Calculated properties

crystal  symmetry  theory  RPA energy released on H2 uptake [eV per molecule]
Zr4Ir  I4/m  the RPA on a reaction (on r2SCAN's orbitals)  1.90
Ti2MoPb  P4/mmm  the RPA on a reaction (on r2SCAN's orbitals)  1.12
Sc6MnSb2  P-62m, hexagonal  the RPA on a reaction (on r2SCAN's orbitals)  2.21
Ti2MoCu  P4/mmm, tetragonal  the RPA on a reaction (on r2SCAN's orbitals)  1.44